GGA-PBEsol gives AlBa12Zn2 (I4/m) a density of states within about 0.4 eV of the Fermi level of 1.176 states/eV per atom, a shear modulus (Hill average) of 8.07 GPa, a Young's modulus (Hill average) of 19.77 GPa, an elastic constant C11 of 17.97 GPa, an elastic constant C12 of 9.52 GPa and an elastic constant C13 of 6.19 GPa.
vdW-DF-cx predicts that a neutral calcium-on-palladium antisite in CaIn7Pd2 (I4/mmm) (30-atom cell) has a density of states within about 0.4 eV of the Fermi level of 0.392 states/eV per atom.
r2SCAN+SOC predicts that YB (R-3m) has a density of states within about 0.4 eV of the Fermi level of 0.701 states/eV per atom.
HSE12 gives a neutral zinc-on-palladium antisite (site 4 of 4) in Bi2Pd9Zn (P4/mmm) (24-atom cell) a density of states within about 0.4 eV of the Fermi level of 0.239 states/eV per atom.
OFR2 predicts that substitutional rhenium in bcc W (1 in 32) has a density of states within about 0.4 eV of the Fermi level of 0.549 states/eV per atom.
r2SCAN meta-GGA predicts that a substitutional manganese impurity at the tungsten site (next to 2 Mo, 4 Pt and 6 W) in ordered W1.5Mo1.5Pt (P4mm) (1 in 12) has a density of states within about 0.4 eV of the Fermi level of 0.769 states/eV per atom, a spin polarisation near the Fermi level of -3.31 %, a net spin moment of the cell of 2.664 μB and a largest spin moment on one atom of 3.408 μB.
r2SCAN+SOC predicts that Sb substituting for Pb in Y3PbC (Pm-3m) (1 in 8) has a density of states within about 0.4 eV of the Fermi level of 0.436 states/eV per atom.
vdW-DF-C09 predicts that a substitutional niobium impurity at the titanium site in Ga4MnTi (P4/mmm) (1 in 4) has a density of states within about 0.4 eV of the Fermi level of 0.318 states/eV per atom.
DFT-LDA predicts that a neutral selenium-on-sulfur antisite in NbS2Se6W3 (Imm2) (24-atom cell) has a density of states within about 0.4 eV of the Fermi level of 0.338 states/eV per atom.
GGA-PBEsol predicts that CaTa2Ru3 (P4/mmm) has a density of states within about 0.4 eV of the Fermi level of 0.547 states/eV per atom, a shear modulus (Hill average) of 82.35 GPa, a Young's modulus (Hill average) of 209.4 GPa, an elastic constant C11 of 323.2 GPa, an elastic constant C12 of 100.3 GPa and an elastic constant C13 of 85.27 GPa.
HSE06 hybrid DFT predicts that B2GeV5 (Fmmm) has a density of states within about 0.4 eV of the Fermi level of 0.315 states/eV per atom.
GGA-PBEsol predicts that a neutral vacant scandium site in HfIn2Pt4Sc (P-6m2) (32-atom cell) has a density of states within about 0.4 eV of the Fermi level of 0.515 states/eV per atom.
r2SCAN meta-GGA predicts that a substitutional cobalt impurity at the aluminum site (11-fold site) in Al3Ir (P6_3/mmc) (1.85% Co) has a density of states within about 0.4 eV of the Fermi level of 0.138 states/eV per atom.
MS1 gives Al4Au8Ca (C2/m) a density of states within about 0.4 eV of the Fermi level of 0.302 states/eV per atom.
HSE06 hybrid DFT predicts that a neutral vacant zirconium site in N4Sc3Zr (Cmmm) (32-atom cell) has a density of states within about 0.4 eV of the Fermi level of 0.001 states/eV per atom.
GGA-PBEsol gives a neutral vacant nitrogen site (next to 3 Hf and 3 Sc) in Hf2InN5Sc2 (C2/m) (30-atom cell) a density of states within about 0.4 eV of the Fermi level of 0.267 states/eV per atom.
r2SCAN+SOC gives a neutral vacant carbon site (next to 6 Ta) in CN2NbTa2 (Cm) (36-atom cell) a density of states within about 0.4 eV of the Fermi level of 0.361 states/eV per atom.
HSE06 hybrid DFT predicts that a neutral boron interstitial in Mo2Ru5W (Fmm2) (32-atom cell) has a density of states within about 0.4 eV of the Fermi level of 0.550 states/eV per atom.
SCAN predicts that PdTa5 (Cmmm) has a density of states within about 0.4 eV of the Fermi level of 0.860 states/eV per atom.
r2SCAN meta-GGA gives Cu2Ni7 (P-62m) a density of states within about 0.4 eV of the Fermi level of 1.043 states/eV per atom, a spin polarisation near the Fermi level of -69.57 % and a largest spin moment on one atom of 0.791 μB.
PBEsol+D3(BJ) predicts that eta2-AlCu (C2/m) has a density of states within about 0.4 eV of the Fermi level of 0.213 states/eV per atom.
DFT-LDA gives a neutral Zr vacancy in ZrTi2N (Cmmm) (36-atom cell) a density of states within about 0.4 eV of the Fermi level of 0.715 states/eV per atom.
GGA-PBEsol predicts that a substitutional sulfur impurity at the nitrogen site (site 2 of 4) in ordered Hf0.375Zr0.625N (P-1) (1 in 16) has a density of states within about 0.4 eV of the Fermi level of 0.305 states/eV per atom.
r2SCAN+rVV10 gives a substitutional nitrogen impurity at the sulfur site (next to 1 Ti) in S6Se4Sn3Ti2 (P-1) (1 in 12) a density of states within about 0.4 eV of the Fermi level of 0.257 states/eV per atom.
r2SCAN meta-GGA predicts that a neutral scandium-on-iron antisite in Al8Fe4Sc (I4/mmm) (26-atom cell) has a density of states within about 0.4 eV of the Fermi level of 0.466 states/eV per atom, a spin polarisation near the Fermi level of -27.34 %, a net spin moment of the cell of 11.07 μB and a largest spin moment on one atom of 2.087 μB.
GGA-PBEsol predicts that a neutral rhodium-on-yttrium antisite in Rh2SnY (P6_3/mmc) (32-atom cell) has a density of states within about 0.4 eV of the Fermi level of 0.745 states/eV per atom.
optB88-vdW predicts that S2Se4Sn2Ta (P3m1) has a density of states within about 0.4 eV of the Fermi level of 0.271 states/eV per atom.
optB88-vdW predicts that rutile-type O2Ru has a density of states within about 0.4 eV of the Fermi level of 0.671 states/eV per atom.
r2SCAN+rVV10 predicts that a neutral vacant silver site (site 5 of 5) in Ag14InSn (P4/mmm) (32-atom cell) has a density of states within about 0.4 eV of the Fermi level of 0.279 states/eV per atom.
r2SCAN meta-GGA gives Ni2PdSn4 (P1) a density of states within about 0.4 eV of the Fermi level of 0.402 states/eV per atom and an energy of mixing from Ni3Sn4 and Pd3Sn4 in the C2/m structure of 13.24 meV/atom.
HSE06 hybrid DFT predicts that a substitutional zinc impurity at the silicon site in Mn5Si3-type Si3Ti5 (1 in 18) has a density of states within about 0.4 eV of the Fermi level of 0.419 states/eV per atom.
DFT-LDA gives Ca2Ni4PAs3 (P-4m2) a density of states within about 0.4 eV of the Fermi level of 0.600 states/eV per atom.